Calculated properties

Within r2SCAN meta-GGA, a neutral Mn vacancy in MnHgSe2 in P63/mmc (32-atom cell) is found to have a density of states within about 0.4 eV of the Fermi level of 0.304 states/eV per atom, a spin polarisation near the Fermi level of 22.73 %, a net spin moment of the cell of 18.3 μB and a largest spin moment on one atom of 3.411 μB.

Neutral Ag on the Al site (site 1 of 2) in TiAgAl2 in #119 (cell size N_atoms = 36) was studied in v2-sregTM, where its density of states within about 0.4 eV of the Fermi level equals 0.811 states/eV per atom.

Within r2SCAN meta-GGA, a neutral S-on-Rh antisite in FeRhS4 in P21/c (24-atom cell) is found to have a density of states within about 0.4 eV of the Fermi level of 0.617 states/eV per atom.

ordered Hf0.75Ti0.25SeTe in #156 was studied in optB88-vdW, where its density of states within about 0.4 eV of the Fermi level equals 0.355 states/eV per atom.

Within mTASK, a substitutional Bi impurity at the Fe site in L21 Co2FeSi (25% Bi doping) is found to have a density of states within about 0.4 eV of the Fermi level of 0.215 states/eV per atom, a spin polarisation near the Fermi level of 13.64 %, a net spin moment of the cell of 20.94 μB and a largest spin moment on one atom of 3.283 μB.

Within r2SCAN meta-GGA, a neutral Rh vacancy in NbRh2Zn in #139 (cell size N_atoms = 32) is found to have a density of states within about 0.4 eV of the Fermi level of 0.431 states/eV per atom.

A neutral Au vacancy (site 1 of 2) in Sr2Au3Bi in Fmmm (36-atom cell) was studied in HSE06 hybrid DFT, where its density of states within about 0.4 eV of the Fermi level equals 0.235 states/eV per atom.

Within r2SCAN meta-GGA, Y2Zr2N3 in #12 is found to have a density of states within about 0.4 eV of the Fermi level of 0.368 states/eV per atom, a shear modulus (Hill average) of 106.0 GPa, a Young's modulus (Hill average) of 260.0 GPa and a Poisson's ratio (Hill average) of 0.227.

Within DFT (PBEsol), AuAg2In in #119 is found to have a density of states within about 0.4 eV of the Fermi level of 0.292 states/eV per atom.

Within DFT (PBEsol), Ru5Rh in C2/m is found to have a density of states within about 0.4 eV of the Fermi level of 0.843 states/eV per atom.

CuInHfO4 in #26 was studied in HSE06 hybrid DFT, where its density of states within about 0.4 eV of the Fermi level equals 0.119 states/eV per atom.

Within r²SCAN+SOC, a substitutional Sb impurity at the Ge site (site 4 of 4) in Sn5Ge7 in #115 (1-in-14 replacement) is found to have a density of states within about 0.4 eV of the Fermi level of 0.212 states/eV per atom.

A substitutional Nb impurity at the W site (site 1 of 2) in W3O8 in #13 (1-in-12 replacement) was studied in r²SCAN+D3(BJ)-ATM, where its density of states within about 0.4 eV of the Fermi level equals 0.390 states/eV per atom.

Within r²SCAN+SOC, a substitutional Lu impurity at the Hf site in B1 HfN (1-in-27 replacement) is found to have a density of states within about 0.4 eV of the Fermi level of 0.267 states/eV per atom.

Within DFT (PBEsol), Cr3MoB4 in #8 is found to have a density of states within about 0.4 eV of the Fermi level of 0.637 states/eV per atom and an energy of mixing from CrB and MoB in the Cmcm structure of 36.28 meV/atom.

SrZrPd2 in P4/mmm was studied in DFT (PBEsol), where its density of states within about 0.4 eV of the Fermi level equals 0.607 states/eV per atom.